formula  symmetry  theory  remark  heat of formation [eV/atom]
ordered Ge5Sn0.5Si1.5C  Cm, monoclinic  PET-MAD-S 1.6 (machine-learned potential)  -  0.28
Au2HgSiSTeSe2  Cm, monoclinic  r2SCAN meta-GGA  doubtful: it relaxed to a cell whose proportions differ from the given one's by over 8%  -0.19
YScTi2V2Ir4  C222, orthorhombic  DFT (PBEsol)  doubtful: it relaxed to a cell whose proportions differ from the given one's by over 8%  -0.60
LaRhGe2  Cmcm, orthorhombic  DFT (PBEsol)  -  -0.90
BaPd4Ge4  I4/m, tetragonal  SCAN+rVV10  doubtful: it includes the strain energy of another functional's geometry  -0.60
LiSr4Nb3O12  Im-3m  SCAN  doubtful: it includes the strain energy of another functional's geometry  -3.04
TiV3S8  Immm  HSE06 hybrid DFT  doubtful: it includes the strain energy of another functional's geometry  -0.89
AgCuIn2Te4  I-42m  HSE06 hybrid DFT  doubtful: it includes the strain energy of another functional's geometry  -0.42
Ba3Pd2Cu2  C2/m  vdW-DF2  doubtful: it includes the strain energy of another functional's geometry  -0.55
TaV2Ru  F-43m, cubic  DFT-LDA  doubtful: it includes the strain energy of another functional's geometry  -0.23
CrNi5  P4/mmm, tetragonal  DFT-LDA  doubtful: it includes the strain energy of another functional's geometry  0.02
Mo2W2ReS9Te  Cm  rVV10  -  -0.72
ordered BaMg2Sb0.5As0.5Bi  Cm, monoclinic  PET-OMat-S (machine-learned potential)  -  -0.70
LaIrGeN  P4/nmm, tetragonal  SevenNet-l3i5 (machine-learned potential)  -  -0.88
K2Au4AsPSe8  P222, orthorhombic  r2SCAN meta-GGA  -  -0.41
Rb2LiRhBr6  P-3m1, trigonal  r2SCAN meta-GGA  -  -1.52